{"compound": "the reaction MoO(NH2)Cl* → MoO(NH)Cl* + H* on Mo/N-terminated β-Mo2N(001)", "method": "r2SCAN+rVV10//rev-vdW-DF2", "remark": "this method puts whole depositions too far uphill", "reaction energy with each species adsorbed separately [eV]": 0.34}
{"compound": "interstitial H near the interface of pseudomorphic Si on Si0.75Ge0.25(001)", "system": "8.2 Å into the Si0.75Ge0.25 from interface 1, bonded to 2 Si at charge +1, bonded to 1 Si at charge -1", "method": "r2SCAN", "remark": "one site in one model; the same calculation in HSE06 missed its lab check", "Fermi level position above the Si0.75Ge0.25 VBM where the stable charge state changes between +1 and -1 [eV]": 0.32}
{"compound": "free pair of neutral hydrogen and lutetium atoms", "system": "lowest electronic state found, relative to the separate atoms", "method": "scalar-relativistic PBE0", "remark": "not checked against measurements", "V(r = 1.3 Å) [eV]": 0.212, "V(r = 1.4 Å) [eV]": -1.102, "V(r = 1.5 Å) [eV]": -1.986}
{"compound": "low-density a-InGaZnO4 (ρ = 5.24 g/cm³)", "system": "O atom (neighbours Zn at 1.93 Å (which has 4 O), Zn at 2.09 Å (4 O), In at 2.14 Å (5 O), In at 2.17 Å (5 O); 2.39 Å from the defect) at interstitial H (charge 0; as H on metal; nearest metals Zn at 1.7 Å, Zn at 2.3 Å, Zn at 2.9 Å, Ga at 3.1 Å and In at 3.4 Å)", "method": "LAK on r2SCAN geometries", "remark": "a learned potential made the glass; this form is never the stable one in HSE06", "s-like net spin within the atom's PAW radius [electrons]": 0.005, "spin-up minus spin-down p occupancy of the atom's PAW sphere [electrons]": 0.093}
{"compound": "EtSH adsorbed on bare CoSi2(111), ending in a Si-Co-Si trilayer", "system": "coverage 0.91 per nm², intact", "method": "r2SCAN+rVV10", "energy cost of deforming the surface to its adsorbed geometry [eV]": 0.36, "deformation energy of the adsorbate [eV]": 0.03, "interaction energy between the deformed adsorbate and the deformed surface [eV]": -1.58, "ΔE_c,nl on adsorption (nonlocal dispersion term) [eV]": -0.31}
{"compound": "a-SiO2 surface at a coverage of 4.1 F nm⁻²", "system": "etch step (*O)2SiF2 + CF3(g) → (*O)SiF2(CF3) + *O• (CF3• breaking the Si-O back bond, from the Si side), at a site with one Si that starts bonded to F at 1.56, F at 1.58, O at 1.60 and O at 1.61 Å, whose 1.61 Å bond breaks, 1.45 nm² cell", "method": "r2SCAN+rVV10", "remark": "one edge is a state of the slab's back; one patch of a glass that a learned potential made; one site of one small amorphous model; the surface is metastable, as it has a lower form", "calculated thin-slab bandgap (before the etch step, surface states included) [eV]": 6.49, "calculated thin-slab energy gap at the reaction saddle point, taking surface states into account [eV]": 1.09, "calculated gap between the highest occupied and lowest unoccupied levels of the thin slab with adsorbed products, including surface states [eV]": 1.77}
{"compound": "wurtzite GaN alloyed with La at 33.3% of the cation sites", "system": "(0001) film at +2% biaxial strain, one quasi-random Ga32La16N48 cell", "method": "LDA", "remark": "not checked against measurements", "static dielectric tensor component ε_11 = ε_22 at constant strain (3 ∥ c)": 18.14, "ε_33^S (static)": 21.43}
{"compound": "aqueous half-reaction [TiO(H2O)5]²⁺ + e⁻ ⇌ [Ti(OH)2(H2O)4]⁺", "method": "ωB97M-V/SMD//B3LYP-D4 with 12 explicit outer waters", "remark": "the method's mean absolute error on like measurements is 0.19 V", "E° vs SHE [V]": 0.09}
{"compound": "gas-phase dissociative electron attachment e⁻ + InMe(OAc) → InMe⁻ + OAc", "method": "ωB97M-V//ωB97X-D3(BJ)", "remark": "not checked against measurements", "thermodynamic energy threshold E_thr at 0 K [eV]": 2.85}
{"compound": "sulfur at the [1-10] tilt Σ3 (111) symmetric coincidence-site-lattice grain boundary in BCC Mo", "system": "most stable site, one solute atom per 0.69 nm²", "method": "r2SCAN", "nearest Mo neighbor distance of the S solute [angstrom]": 2.22, "S solute charge from Bader analysis [e]": -1.17, "Voronoi cell volume of the S solute [Å3]": 12.9}
{"compound": "clean Si0.25Ge0.75(001)-2×1", "system": "band of the umbrella of SiH3 bonded to Si (one mode per cell) at the reacting site after the step Si2H6(g) → Si2H5* + H* (at the two atoms of one dimer (bare Si and bare Si)), 2.5 nm² cell", "method": "PBEsol", "remark": "the product may have lower forms", "band position (harmonic approximation) [1/cm]": 746}
{"compound": "amorphous In-Ga-Zn oxide (In:Ga:Zn = 2:1:2)", "system": "O atom (bonded to 2 In and 2 Zn at 1.95 to 2.23 Å), defect-free, quenched sample 3", "method": "r2SCAN", "remark": "such values missed their lab check; a learned potential made the glass", "¹⁷O quadrupole coupling C_Q (eQV_zz/h) [MHz]": 1.95, "electric field gradient asymmetry parameter": 0.79}
{"compound": "aqueous half-reaction [SnF2(H2O)4]²⁺ + 2 e⁻ ⇌ [SnF2(H2O)] + 3 H2O", "method": "ωB97M-V/C-PCM//B3LYP-D4 with no outer waters and a literature proton hydration energy", "remark": "the same calculation in ωB97M-V/SMD missed its lab check", "E° vs SHE [V]": 1.17}
{"compound": "a-InGaZnO (In:Ga:Zn = 2:2:1)", "system": "In atom (bonded to 6 O at 2.07 to 2.49 Å), defect-free, quenched sample 8", "method": "HSE06 on r2SCAN geometries", "remark": "such values missed their lab check, which had only other elements; a learned potential made the glass", "¹¹⁵In C_Q [MHz]": -299}
{"compound": "silicon", "system": "Pd_Si, charge +1, spin 1/2, about C3v symmetry, nucleus: Si with 4 Si at 2.35 to 2.37 Å, 7.83 Å from the atom with the most spin, mean of 3 alike", "method": "HSE06", "remark": "the isotropic part lacks core polarization", "²⁹Si isotropic hyperfine coupling constant [MHz]": -6.77, "anisotropic HF interaction constant b for ²⁹Si (defined by A∥ = a + 2b) [MHz]": -1.64}
{"compound": "WF2⁺ + F + 2e⁻ channel in electron ionization of gaseous WF3", "method": "CCSD(T)//ωB97X-D3(BJ)", "remark": "not checked against measurements; a ground state's spin is unsure", "thermodynamic energy threshold E_thr at 0 K [eV]": 13.75}
{"compound": "aqueous-phase F⁻-induced B–O cleavage of the borosilicate glass model B(OH)2–OSi(OH)3", "system": "3 further explicit waters, etchant at 1 mol/L, associative path", "method": "ωB97M-V/SMD//B3LYP-D4", "remark": "this method missed its lab check", "E_elec(RC) rel. to isolated reactants [kJ mol⁻¹]": -68.6, "electronic energy of the first saddle point (B–F bond formation) measured from the separated reactants [kJ mol⁻¹]": -48.6, "adduct-intermediate electronic energy measured from the reactants at infinite separation [kJ mol⁻¹]": -80.0, "electronic energy of TS2 (B-O bond cleavage) relative to the separated reactants [kJ mol⁻¹]": -10.7, "E_elec(PC) rel. to isolated reactants [kJ mol⁻¹]": -74.0}
{"compound": "SO⁻ + H dissociation channel of electron attachment to an isolated S(O)H molecule", "method": "B2GP-PLYP-D3(BJ)//ωB97X-D3(BJ)", "remark": "not checked against measurements", "thermodynamic energy threshold E_thr at 0 K [eV]": 1.32}
{"compound": "Si(CH3)(N(C(CH3)(NCH3))(CH3)) adsorbed on Ir(111)", "method": "rev-vdW-DF2", "shortest N–Ir bond length between adsorbate and surface [angstrom]": 2.09, "shortest Si–Ir bond length between adsorbate and surface [angstrom]": 2.30, "longest C-N bond length in the adsorbate [angstrom]": 1.49, "C–C bond distance in the adsorbate [angstrom]": 1.50, "r(N–Si) within the adsorbate [angstrom]": 1.95, "r(Si–C) within the adsorbate [angstrom]": 1.88}
{"compound": "initially bare α-Al2O3(0001), after adsorbing 15.3 HCl per nm²", "system": "1.37 nm² cell", "method": "r2SCAN+rVV10", "remark": "a rebuilt layer, which a real surface needn't reach; from a provisional projection", "mean pre-modification ICOHP of the unbroken back bonds to O for a lifted surface Al atom that binds 2 added Cl [eV]": -6.44, "avg. intact Al-O back-bond ICOHP (after modification, lifted surface Al bonded to 2 added Cl) [eV]": -5.41}
{"compound": "Si–O bond cleavage in Si(OSiH3)(OH)2-OH (a cluster model of SiO2) by HF together with H3O⁺ in aqueous solution", "system": "3 further explicit waters, etchant at 1 mol/L, its parts already together, associative path", "method": "LC-ωPBE-D3(BJ)/SMD//B3LYP-D4", "remark": "this method missed its lab check; the change with temperature is unreliable", "log10 of the pseudo-first-order Eyring rate constant per bond in s⁻¹ at 80 °C and 1 mol/L preassociated etchant": 0.9}
{"compound": "rutile TiO2 with 1 Ti replaced by Hf in a supercell of 8 formula units", "system": "(101) film clamped to the lattice of MoO2, space group P1, the ideal rutile cell's axes, single domain at 0 K and fixed strain", "method": "LDA", "remark": "the same calculation in r2SCAN+rVV10 missed its lab check; for one orientation of the dopants; the cell is polar, so this may be a frozen ferroelectric's response; undoped rutile TiO2 comes out much too soft", "average static dielectric constant": 161, "out-of-plane static κ": 152, "static k-value in the a direction": 126, "static dielectric constant along b": 177, "static dielectric constant along c": 180}
{"compound": "CH3OH* → CH3* + OH* on Rh(111)", "method": "optB88-vdW//rev-vdW-DF2", "remark": "the same calculation in rev-vdW-DF2 missed its lab check", "transition-state energy relative to the adsorbed reactant [eV]": 1.83, "apparent activation energy relative to the gas-phase reactant [eV]": 1.13}
{"compound": "sinoite (disilicon dinitride oxide)", "system": "Cu_Si, charge -2, spin 1/2, about C1 symmetry", "method": "r2SCAN on HSE06 geometries", "sum of Cu atomic spin populations [electrons]": 0.67, "sum of N atomic spin populations [electrons]": 0.23, "sum of O atomic spin populations [electrons]": 0.07, "sum of Si atomic spin populations [electrons]": 0.02}